First-principles data

formula, symmetry, system, method, result
VNi6Cd, P4/mmm, -, PBEsol, lowest zone-center optical phonon frequency (negative if imaginary) 116.8 cm⁻¹
tetragonal AlGa3In4Sb8, "P-4m2, #115", -, PBEsol, lowest zone-center optical phonon frequency (negative if imaginary) 27.09 cm⁻¹; directionally averaged lattice thermal conductivity κL at 300 K 10.25 W/(m·K); 300 K lattice thermal conductivity (LTC) transverse to the c axis 11.31 W/(m·K); κL along the c axis at 300 K 8.138 W/(m·K); directionally averaged lattice thermal conductivity at 300 K without isotope scattering 10.33 W/(m·K)
In3AlP2, Ibam, -, HSE06, lowest zone-center optical phonon frequency (negative if imaginary) 30.71 cm⁻¹
tetragonal AsNb2, "I4/mmm, #139", -, PBEsol, lowest zone-center optical phonon frequency (negative if imaginary) 92.86 cm⁻¹
Al2AsSb, Pmn21, at 3 GPa, PBEsol, lowest zone-center optical phonon frequency (negative if imaginary) 31.07 cm⁻¹; directionally averaged lattice thermal conductivity κL at 300 K 18.41 W/(m·K); directionally averaged lattice thermal conductivity at 300 K without isotope scattering 18.60 W/(m·K)
tetragonal GaMnV, "I4mm, #107", [001] axis strained uniaxially by -0.75%, PET-OMat-S (machine-learned potential), lowest zone-center optical phonon frequency (negative if imaginary) 182.8 cm⁻¹
trigonal Cd3S3TeZn, "P3m1, #156", -, LDA, lowest zone-center optical phonon frequency (negative if imaginary) 22.96 cm⁻¹
monoclinic F2KMg2NaO10Sn4, "C2/m, #12", -, SevenNet-l3i5 (machine-learned potential), lowest zone-center optical phonon frequency (negative if imaginary) 35.85 cm⁻¹
tetragonal IrTa2Ti, "P42/mmc, #131", -, PBEsol, lowest zone-center optical phonon frequency (negative if imaginary) 103.7 cm⁻¹; phonon-limited basal-plane resistivity at 300 K 27.07 μΩ cm; phonon-limited resistivity along the c axis at 300 K 21.16 μΩ cm; electron-phonon interaction constant lambda 0.370; 300 K electron mean free path 5.138 nm
CdSnSe2, P4/mmm, on the lattice of CdHgSe2, HSEsol, lowest zone-center optical phonon frequency (negative if imaginary) 46.65 cm⁻¹
orthorhombic Ge2MoSi2Ta, "Amm2, #38", -, PBEsol, lowest zone-center optical phonon frequency (negative if imaginary) 129.4 cm⁻¹
hexagonal InPtZr, "P-62m, #189", -, HSE06, lowest zone-center optical phonon frequency (negative if imaginary) 73.69 cm⁻¹
CdZn3Se4, P-4m2, -0.75% biaxial strain in the (110) plane, PBEsol, lowest zone-center optical phonon frequency (negative if imaginary) 43.05 cm⁻¹
Zr3AgZn2, P4/mmm, +0.8% biaxial strain in the (001) plane, PET-MAD-S 1.6 (machine-learned potential), lowest zone-center optical phonon frequency (negative if imaginary) 81.67 cm⁻¹
cubic HgLi2Se, "Fm-3m, #225", -, vdW-DF, lowest zone-center optical phonon frequency (negative if imaginary) 81.30 cm⁻¹
monoclinic BiCd2P3Si2, "C2, #5", -, MACE-MPA-0 (machine-learned potential), lowest zone-center optical phonon frequency (negative if imaginary) 41.44 cm⁻¹